1. Ru(0001) (clean surface), reaction Co(CO)3(NO) → Co(CO)2(NO)* + CO*, 1.01 nm² surface unit cell, gas-phase pressure of 10 Pa: transition-state theory on optB88-vdW//r2SCAN+rVV10 (remark: r2SCAN+rVV10 missed its lab check on sticking probabilities; the saddle may be that of another motion) Arrhenius parameter Ea for the rate constant from the adsorbed state at 250 °C 0.09 eV, common logarithm of the forward reaction rate coefficient (per second, from the adsorbed state) at 250 °C 12.6, log10 kr (reverse reaction, kr in s⁻¹) at 250 °C 9.6, log10 of the site-normalized forward reaction rate in s⁻¹ at 250 °C, treating the reaction as irreversible 4.2
2. F-terminated amorphous HfO2 (6.7 F nm⁻²), reaction [C2H6N]* + MoO2Cl2 → Cl* + [C2H6N]MoO2Cl at a full inhibitor layer of (dimethylamino)trimethylsilane (bound by SiMe3(NMe2) + F* → C2H6N* + SiC3H9F; 2.5 per nm²), less one molecule per cell,, 1.19 nm² surface unit cell, gas-phase pressure of 10 Pa: transition-state theory on HSE06-D3(BJ)//r2SCAN+rVV10 (remark: not checked against measurements; one patch of a glass that a learned potential made; the slab has a lower form; with estimated vibrations) common logarithm of the forward reaction rate coefficient (per second, from the adsorbed state) at 400 °C -3.7
3. clean TiN(100), bis(cyclopentadienyl)nickel adsorbed on a full inhibitor layer of butanethiol (bound by BuSH → C4H9S* + ½ H2; 5.6 per nm²), less one molecule per cell,, 1.78 nm² surface unit cell, gas-phase pressure of 10 Pa: transition-state theory on r2SCAN+rVV10 (remark: not checked against measurements; the reference layer relaxed to a lower form; with estimated vibrations) log10(θ) at adsorption-desorption equilibrium for the intact molecule, 250 °C, reactions ignored -8.9
4. W(110) (clean surface), reaction HfCp2Cl2 → Hf(C5H5)2Cl* + Cl* (HfCp2Cl2 = dichlorobis(cyclopentadienyl)hafnium) at a full inhibitor layer of aniline (bound by aniline → C6H6N* + ½ H2; 2.7 per nm²), slab cell with a surface area of 1.48 nm²: rev-vdW-DF2//r2SCAN+rVV10 (remark: not checked against measurements) reaction energy from the separated reactants to the adsorbed products -0.68 eV
5. Cu(110) (clean surface), reaction Ru(tmm)(CO)3 → Ru(CO)3* + tmm* (Ru(tmm)(CO)3 = tricarbonyl(trimethylenemethane)ruthenium) at a full inhibitor layer of (dimethylamino)trimethylsilane (bound by SiMe3(NMe2) → SiC5H14N* + ½ H2; 1.9 per nm²), less one molecule per cell,, slab cell with a surface area of 1.08 nm²: r2SCAN+rVV10 (remark: not checked against measurements) reaction energy from the separated reactants to the adsorbed products -2.54 eV
6. amorphous SiO2 with 4.1 OH per nm², reaction O-H* + HfCl4 → O-HfCl3* + HCl at a full inhibitor layer of benzoic acid (bound by PhCOOH + OH* → C7H5O2* + H2O; 3.4 per nm²), less one molecule per cell,, 1.45 nm² cell, gas at 10 Pa: transition-state theory on rev-vdW-DF2//r2SCAN+rVV10 (remark: not checked against measurements; one patch of a glass that a learned potential made; the slab has a lower form; with estimated vibrations) Arrhenius parameter Ea for the rate constant from the adsorbed state at 250 °C 1.13 eV, common logarithm of the forward reaction rate coefficient (per second, from the adsorbed state) at 250 °C 2.2, log10 kr (reverse reaction, kr in s⁻¹) at 250 °C 12.3, log10 of the reactive uptake coefficient at 250 °C -3.3